a (20-21)-oriented SrCo2In9 surface in P6/mmm (NSP calculation) was studied in PBEsol, where its work function equals 4.04 eV.
Within r2SCAN, the (11-23) surface of Ti3Co4Cu in R-3m is found to have a work function of 3.99 eV.
Within r2SCAN, a (112)-oriented TiMo3 surface in Immm is found to have a work function of 4.56 eV.
a (20-21)-oriented Hf4GaC2 surface in P63/mmc was studied in r2SCAN, where its work function equals 3.62 eV.
Within r2SCAN, a (10-1)-oriented Ti3W surface in P21/m is found to have a work function of 3.63 eV.
a (111)-oriented Mn2Co surface in Cmcm was studied in r2SCAN, where its work function equals 4.29 eV.
Within r2SCAN, the (101) surface of Fe3Ni2 in I4/mmm is found to have a work function of 4.17 eV.
Within r2SCAN+rVV10, a (310)-oriented Ac3Zn2Si4 surface in C2/m is found to have a work function of 3.41 eV.
Within r2SCAN, the (02-21) surface of Zr2RhAl3 in R-3m is found to have a work function of 3.98 eV.
The (021) surface of CaRhSn2 in Cmcm was studied in r2SCAN, where its work function equals 3.49 eV.
a (10-11)-oriented hexagonal TaB2 surface was studied in r2SCAN, where its work function equals 4.43 eV. Measurements on TaB2 (P6/mmm) find a work function of 4.09 eV (298 K).
Within r2SCAN, a (100)-oriented Nb5Al surface in Cmmm is found to have a work function of 4.64 eV.
Within r2SCAN, a (201)-oriented Zr2NbSi2 surface in P4/mbm is found to have a work function of 4.14 eV.
Within r2SCAN, a (20-1)-oriented Ba6AgO2 surface in C2/m is found to have a work function of 2.33 eV.
Within r2SCAN, a (121)-oriented Nb2C surface in Pbcn is found to have a work function of 4.37 eV.
Within r2SCAN, a (11-22)-oriented DyFe4Be surface in P6/mmm is found to have a work function of 3.85 eV.
Within r2SCAN, a (101)-oriented Mg2Ni2Ga surface in C2/c (NSP calculation) is found to have a work function of 4.20 eV.
a (01-13)-oriented Y3Cu2Ga surface in P-3m1 was studied in r2SCAN, where its work function equals 3.30 eV.
Within r2SCAN, a (010)-oriented Sc6Co2In surface in Immm is found to have a work function of 2.82 eV.
Within PBEsol, the (110) surface of Mg3NiRh2 in Cmmm (no spin) is found to have a work function of 3.96 eV.
Within PBEsol, a (103)-oriented YMg2In3 surface in Pmmm is found to have a work function of 3.78 eV.
Within PBEsol, the (110) surface of HfMoO4 in C2/m is found to have a work function of 4.71 eV.
Within r2SCAN, a (21-31)-oriented Ho2RuZn3 surface in R-3m is found to have a work function of 3.32 eV.
a (310)-oriented W2AlB2 surface in P4/mbm was studied in r2SCAN, where its work function equals 4.49 eV.
Within r2SCAN+rVV10, a (011)-oriented CaSn2Sb2 surface in Cmcm is found to have a work function of 4.30 eV.
Within r2SCAN+rVV10, a (010)-oriented K2BaCdP2 surface in Pmc21 is found to have a work function of 1.52 eV.
a (01-11)-oriented TiMoAs2 surface in P-3m1 was studied in r2SCAN, where its work function equals 4.53 eV.
a (112)-oriented Pd3Al2 surface in I4/mmm was studied in r2SCAN, where its work function equals 4.63 eV.
Within PBEsol, a (001)-oriented MgCrFe2B4 surface in Pmmm is found to have a work function of 3.47 eV.
a (110)-oriented Nd2Ta3Si4 surface in P21/c was studied in r2SCAN, where its work function equals 2.57 eV.
a (101)-oriented BaAlGeF surface in P4/nmm was studied in r2SCAN, where its work function equals 3.68 eV.
Within r2SCAN, a (011)-oriented CrB-type HfAl surface is found to have a work function of 3.90 eV.